Computed values

r2SCAN+rVV10 on rev-vdW-DF2 geometries run on bare Ir(111), ordered monolayer of the carboxylic acid C12H24O3 (R-COOH → RCOO* + ½ H2, R = 11-hydroxyundecyl), 4.49 molecules per nm², 2 per cell (remark: not checked against measurements) finished: work function of the uncoated surface = 5.64 eV
transition-state theory on RPBE//r2SCAN+rVV10 run on unterminated a-Al₂O₃ slab, etch step NF3(g) → 2 F (each on 1 Al) + NF (on 2 Al and 2 O), with the surface's Al-O formed, and Al-O parted (NF3 breaking its N-F bond), periodic slab with a lateral area of 1.11 nm² (remark: not checked against measurements; one patch of a glass that a learned potential made) finished: log10 of the rate of crossing the barrier in s⁻¹ (from the gas at 1 Torr, per free site, 25 °C) = 0.1, log10 of the rate of crossing the barrier in s⁻¹ (from the gas at 1 Torr, per free site, 250 °C) = 0.7, log10 of the rate of crossing the barrier in s⁻¹ (from the gas at 1 Torr, per free site, 600 °C) = 1.2
HISS run on interfacial O-vacancy–NH complex at the monoclinic HfO₂(001)/amorphous SiO₂ interface, 2.0 Å into the a-SiO₂ from interface 1 (remark: one site in one model; includes a wider rearrangement of the stack; not checked against measurements) finished: binding energy (positive if bound) relative to a free NH radical (Fermi level at the VBM of monoclinic HfO2) = 5.01 eV
r2SCAN run on α-quartz silicon dioxide (space group P3₂21), complex of silicon-site carbon and an oxygen vacancy defect, net spin moment: 1 μB for charge +1, 0 μB for charge 0, metastable defect configuration for charge +1 (remark: one charge is never the lowest (negative U)) finished: mass-weighted displacement ΔQ between the charge states (+1/0) = 10.83 amu^½ Å, largest displacement of an atom between the charge states (+1/0) = 0.99 Å
LAK on r2SCAN geometries run on amorphous 2:1:2 indium-gallium-zinc oxide, hydroxyl's O at interstitial H (charge +1) (remark: such values missed their lab check; a learned potential made the glass; some sites aren't minima in HSE06; some sites include a lasting rearrangement of the glass) finished: size of the quadrupole coupling C_Q of ¹⁷O (mean over the 6 sites where it's bonded to 2 In and 1 Zn) = 4.80 MHz, size of the quadrupole coupling C_Q of ¹⁷O (mean over the 4 sites where it's bonded to 1 In and 1 Zn) = 5.64 MHz, size of the quadrupole coupling C_Q of ¹⁷O (mean over the 4 sites where it's bonded to 1 In and 2 Zn) = 5.99 MHz
r2SCAN on r2SCAN+rVV10 geometries run on hydroxylated MgO(111), with 13.1 bridging OH per nm², C atom (bonded to 3 H and N; C-N 1.44 Å; one of 2 alike) of intact adsorbed Hf(NMe2)4, coverage 1.09 per nm² finished: Bader charge of C (ground state) = 0.51 e, Bader charge of C (with the core hole, counting its charge) = -0.69 e, adsorbate's gain of Bader electrons with the core hole (which overstates the charge transfer) = 0.13, range of the initial-state C 1s shifts over the like atoms (highest less lowest) = 0.12 eV
PBEsol run on NiAl (space group Pm-3m), randomly placed Ge atoms on Al sites, 25.0 per 100 lattice sites, or 50% of the Al sites finished: shortest distance from Al to the nearest Al = 2.76 Å, shortest distance from Al to the nearest Ge = 2.72 Å, shortest distance from Al to the nearest Ni = 2.41 Å, shortest distance from Ge to the nearest Ge = 2.79 Å, shortest distance from Ge to the nearest Ni = 2.40 Å, shortest distance from Ni to the nearest Ni = 2.65 Å
RPBE//rev-vdW-DF2 run on the reaction AlH(Me-amd)* → Al(Me-amd)* + H* on Al/Cu-terminated η2-CuAl(001) (axes b < c < a), Me-amd: N,N'-dimethylacetamidinate (remark: the barrier may be too low, as DFT didn't follow the whole path) finished: activation barrier from the adsorbed reactant = 1.13 eV
RPBE//r2SCAN+rVV10 run on Si(111) with one Cl on each top Si atom, etch step (*Si)2SiCl2 + H(g) → (*Si)SiHCl2 + *Si• (H• breaking the Si-Si back bond; once the site has reacted with 1 Cl2), lateral cell area of 1.15 nm² (remark: not checked against measurements; an adsorbed atom starts beneath the surface; includes the strain of a crowded layer) finished: adsorption energy before reaction (negative if bound) = 0.06 eV
r2SCAN ΔSCF on r2SCAN+rVV10 geometries run on β-Si₃N₄(0001) (6.0 NH₂/nm², 6.0 NH/nm²), Si atom (in H5N2Si; bonded to 2 H and N, and to N of the surface) of the adsorbed product of the step N-SiH2Cl* + N2H4 → N-SiH2(NHNH2)* + HCl (earlier: SiH2Cl2 binds at N-H and loses Cl as HCl), surface coverage 0.67 nm⁻² (remark: its lab check passed, but had no case like this; the product may have lower forms) finished: core-level Si 2p3/2 binding energy (from the vacuum level of the adsorbate-free surface, calibrated to one measured line) = 105.22 eV, core-level Si 2p3/2 binding-energy shift (relative to the substrate's own line) = 0.55 eV, initial-state part of the Si 2p3/2 shift (relative to the substrate's own line) = 0.01 eV, final-state (screening) part of the Si 2p3/2 shift (relative to the substrate's own line) = 0.54 eV
r2SCAN run on titanium disilicide (TiSi₂) (space group Fddd), I bound to the Si vacancy, I with 5 Ti and 9 Si neighbors, including Si vacancy formation, chemical potentials from gaseous I2 for I and the pure element for Si (remark: not checked against measurements) finished: solution energy (without zero-point energy) = 2.63 eV, solution energy (with zero-point energy) = 2.66 eV
optB88-vdW//rev-vdW-DF2 run on reaction Sc(MeCp)2* → Sc(MeCp)* + (MeCp)* on Sc/Si-terminated ScSi(010) (axes c < a < b) (remark: this method puts whole depositions too far uphill) finished: reaction energy (each species adsorbed separately) = 0.74 eV
LAK on r2SCAN geometries run on amorphous InGaZnO4, O atom (neighbours Ga at 1.85 Å (which has 4 O), Zn at 1.91 Å (4 O), In at 2.16 Å (5 O); 1.68 Å from the defect) at an O vacancy (charge +2; the missing O was bonded to 1 In, 1 Ga and 2 Zn; nearest metals Zn at 1.9 Å, Ga at 2.0 Å, Zn at 2.4 Å, In at 2.5 Å and Ga at 3.2 Å) (remark: such values missed their lab check; a learned potential made the glass) finished: quadrupole coupling C_Q of ¹⁷O = 3.88 MHz, field-gradient asymmetry η = 0.78
r2SCAN run on a-Ga-Zn-O (cation ratio Ga:Zn = 1:1), Zn atom (neighbours O at 1.93, 1.99 and 2.00 Å; H at 1.70 Å; nearest metal Zn at 2.80 Å; 1.7 Å from the defect) at an O vacancy holding one H (charge 0; as H on metal; the missing O was bonded to 1 Ga and 2 Zn; nearest metals Zn at 1.6 Å, Ga at 1.9 Å, Zn at 1.9 Å, Ga at 3.3 Å and Ga at 3.4 Å) (remark: not checked against measurements; a learned potential made the glass; the isotropic part lacks core polarization; this form is never the stable one in HSE06) finished: isotropic ⁶⁷Zn hyperfine coupling = 47.3 MHz, principal ⁶⁷Zn hyperfine value (smallest in size) = 43.9 MHz, principal ⁶⁷Zn hyperfine value (middle in size) = 44.5 MHz, principal ⁶⁷Zn hyperfine value (largest in size) = 53.4 MHz
DD-r2SCAN run on 4H-silicon carbide (space group P6₃mc), complex of silicon-site germanium and carbon-site oxygen, most stable configuration of each charge state (remark: its two charges lie on unlike sites or axes; not checked against measurements) finished: transition level above valence band (+1/0) = 2.36 eV, pressure coefficient of the transition level's height above the valence band (+1/0) = 9 meV/GPa, pressure coefficient of the transition level's depth below the conduction band (+1/0) = -7 meV/GPa
r2SCAN run on In_Hf near the a-HfO₂/a-In₂O₃ interface, 0.4 Å into amorphous HfO₂ from interface 1, site bonded to 6 O, EF at the VBM of amorphous In₂O₃, vs tetragonal In and hcp Hf (remark: one site in one model; not converged with the cell's size; not checked against measurements) finished: formation energy (charge -1) = 7.67 eV
r2SCAN run on monolayer of Al₂SSe₂ adopting the α-In₂Se₃ structure, layer sequence Se–Al–Se–Al–S from top to bottom, a polar form but with AbBaC stacking, lattice not re-relaxed but taken from the polar form, the one with its fourfold metal below (remark: not checked against measurements) finished: energy relative to the polar form = -4.91 meV per 5-atom cell
G0W0@ωB97X-D3(BJ)//ωB97X-D3(BJ) run on gaseous NiCp, name: (cyclopentadienyl)nickel (remark: not checked against measurements) finished: binding energy of occupied level 7 (counted from the highest, with levels of like energy grouped) = 8.5 eV, binding energy of occupied level 8 (counted from the highest, with levels of like energy grouped) = 8.8 eV, binding energy of occupied level 9 (counted from the highest, with levels of like energy grouped) = 9.0 eV, binding energy of occupied level 10 (counted from the highest, with levels of like energy grouped) = 9.3 eV, binding energy of occupied level 11 (counted from the highest, with levels of like energy grouped) = 9.5 eV, binding energy of occupied level 12 (counted from the highest, with levels of like energy grouped) = 9.7 eV
r2SCAN+rVV10 run on a single Zr adatom on bare wurtzite ZnO(10-10) (remark: this method missed its lab check on metal adatoms; a lower site may have been missed; the adatom is metastable, as it's lower once it enters or rearranges the surface; may depend on the cell and k-mesh) finished: adsorption energy from the free atom (negative if bound) = -5.068 eV
r2SCAN run on a-Ga₂O₃, O atom (bonded to 3 Ga; 2.86 Å from the defect) (the lower in coupling of 2 such) at interstitial H (charge +1; as a hydroxyl; nearest metals Ga at 2.5 Å, Ga at 2.5 Å, Ga at 2.8 Å, Ga at 2.9 Å and Ga at 3.2 Å) (remark: such values missed their lab check; a learned potential made the glass; includes a lasting rearrangement of the glass) finished: quadrupole coupling C_Q of ¹⁷O = 5.18 MHz, field-gradient asymmetry η = 0.78
r2SCAN+rVV10 run on otherwise clean GaAs(001) surface in its c(4×4)α reconstruction, reaction AsH2C(CH3)3(g) + CH3* → AsHC(CH3)3* + CH4(g) (exchange with a surface group; the molecule's H atom bonds to the surface group's C atom, and the rest of the molecule stays on the surface) at a surface Ga atom, an adjacent As H-terminated, middle dimer in its block, cell 1.28 nm² (remark: not checked against measurements) finished: adsorption energy before reaction (negative if bound) = -0.95 eV, reaction energy (from the separated reactants to the separated products) = -0.16 eV, reaction energy (from the separated reactants to the adsorbed products, before desorption) = -0.34 eV, desorption energy of the gaseous product = 0.18 eV
r2SCAN run on amorphous In-Ga-Zn oxide (In:Ga:Zn = 5:1:6), Ga atom (bonded to 4 O; 3.74 Å from the defect) at an O vacancy holding one H (charge +1; as H on metal; the missing O was bonded to 4 Zn; nearest metals Zn at 1.9 Å, Zn at 1.9 Å, Zn at 1.9 Å, Zn at 2.2 Å and Ga at 3.4 Å) (remark: such values missed their lab check; a learned potential made the glass) finished: quadrupole coupling C_Q of ⁷¹Ga = -9.6 MHz, field-gradient asymmetry η = 0.82
r2SCAN ΔSCF on HSE06 geometries run on amorphous Al2O3 on amorphous InGaZnO4, added N atom (bonded to 1 H at 1.03 Å, 1 Ga at 1.92 Å, 1 Zn at 2.02 Å and 2 Al at 2.08 to 2.20 Å; 0.3 Å into the amorphous InGaZnO4 from the interface) at N on O's site with added H (charge 0; 0.7 Å into the amorphous InGaZnO4 from the interface) in a stack (remark: atoms' shifts narrowly missed their lab check; one small model of the interface; includes a wider rearrangement of the stack) finished: core-level N 1s binding energy (from the valence band maximum of amorphous InGaZnO4, calibrated to one measured line) = 395.45 eV
optB86b-vdW run on a bilayer of WSiGeN4 (N-Si-N-W-N-Ge-N from the bottom) on WSiGeN4 (N-Ge-N-W-N-Si-N from the bottom) in AbBcBbA CbBaBbC stacking, sites lettered from the bottom, anions in capitals (remark: not checked against measurements) finished: valence band maximum relative to the vacuum above = -5.648 eV, conduction band minimum relative to the vacuum above = -3.995 eV
r2SCAN+rVV10//rev-vdW-DF2 run on CHCHC on Si-precovered (14.4 Si/nm²) Ru/Si-terminated CsCl-type RuSi(110), simulation cell of 0.97 nm² in the surface plane (remark: the same calculation in rev-vdW-DF2 missed its lab check on clean surfaces) finished: formation energy (against CH4(g) and H2(g)) = 3.90 eV, change in adsorption energy from the clean surface (positive if weaker) = -0.37 eV
harmonic transition-state theory on optB88-vdW//rev-vdW-DF2 run on the reaction SiH3N(CH3)2* → N(CH3)2* + SiH3* on Si-terminated MnP-type RhSi(011) (axes b < a < c) precovered with 3.8 N(CH3)2 per nm², 1.58 nm² cell (remark: the same calculation in rev-vdW-DF2 missed its lab check on clean surfaces' barriers; the layer rearranges into a higher form than its reference, and a lower one may exist; any barrier to entering the layer is left out; only an estimate, as no saddle converged; may be too fast, as any rise to the separated fragments isn't counted) finished: log10 of the reaction probability per collision from the gas (300 °C, if the layer doesn't block it) = -5.1
r2SCAN+rVV10 run on Ru(10-10) with 6.5 Cl per nm² on its terrace, etch step *RuO2 + *Cl → RuO2Cl(g) (the Ru is an adatom, and takes Cl from the terrace), 0.92 nm² cell (remark: not checked against measurements; r2SCAN+rVV10's magnetism here may be an artefact) finished: reaction energy (to the adsorbed products, before desorption) = 0.33 eV
rev-vdW-DF2 run on bare β-Mo₂N-type tetragonal W₂N(001), ordered monolayer of the thiol C4H10S (R-SH → RS* + ½ H2, R = butyl), surface density 5.46 molecules per nm², 1 in each cell (remark: not checked against measurements; the uncoated surface has a lower, rebuilt form) finished: reaction energy per molecule (from the uncoated surface and the gas, negative if favourable) = -2.52 eV, reaction energy per area (from the uncoated surface and the gas, negative if favourable) = -13.8 eV/nm²
r2SCAN on HSE06 geometries run on monoclinic hafnia (space group P2₁/c), complex of hafnium-site calcium and an oxygen vacancy defect, charge +1, spin 1/2, on the O site with 3 Hf at a mean 2.08 Å, about C1 symmetry, nucleus: Hf with 7 O at 2.04 to 2.23 Å, 2.23 Å from the atom with the most spin (remark: this charge is never the stable one; the isotropic part lacks core polarization) finished: isotropic ¹⁷⁷Hf hyperfine coupling a = -17.3 MHz, axial ¹⁷⁷Hf hyperfine coupling b (A∥ = a + 2b) = -0.53 MHz
DD-PBE0 on HSE06 geometries run on wurtzite aluminum nitride, complex of aluminum-site germanium and aluminum-site germanium, charge +1, spin 1/2, about Cs symmetry, nucleus: Ge with 4 N at 1.82 to 1.89 Å, part of the defect, 3.22 Å from the atom with the most spin (remark: this charge is never the stable one) finished: quadrupole coupling eQVzz/h of ⁷³Ge = -9.59 MHz, net spin on the atom (in its Voronoi cell) = 0.018 electrons
DD-PBE0 on HSE06 geometries run on wurtzite gallium(III) nitride (space group P6₃mc), complex of gallium-site iron and gallium-site lithium, charge 0, spin 5/2, about C1 symmetry, nucleus: Ga with 4 N at 1.94 to 1.95 Å, 3.21 Å from the atom with the most spin (remark: the ground state is unsure; may be spin-contaminated) finished: quadrupole coupling eQVzz/h of ⁶⁹Ga = 9.21 MHz, net spin on the atom (in its Voronoi cell) = 0.018 electrons
r2SCAN molecular dynamics run on (100) surface of TiN, initially bare, where 1.4 N per nm² are each replaced by 2 O, recoil ejection of TiO from the surface, 12.45 eV recoil along the outward surface normal applied to TiO as a unit, bridging ligands included, 4 Ti-N and 4 O-Ti surface bonds, Ti 2.24 Å beneath the topmost atom, 0.71 nm² supercell, T = 0 K, single MD trajectory finished: kinetic energy of the TiO along the normal (at 8.82 fs) = 10.81 eV, kinetic energy of the TiO along the normal (at 18.4 fs) = 8.44 eV, kinetic energy of the TiO along the normal (at 29.06 fs) = 5.63 eV, kinetic energy of the TiO along the normal (at 42.02 fs) = 3.49 eV, kinetic energy of the TiO along the normal (at 60.04 fs) = 2.28 eV, kinetic energy of the TiO along the normal (at 82.49 fs) = 1.23 eV